Computed values

Formula; Space group; Theory; Mean atomic volume [Å³/atom]
Sn2Pt3Pd3Si; No. 189; DFT (r2SCAN); 16
Au3BiS3; No. 164; r2SCAN+D4; 27
ErLiS2; No. 186; rev-vdW-DF2; 20
NiCoU; No. 63; DFT (r2SCAN); 14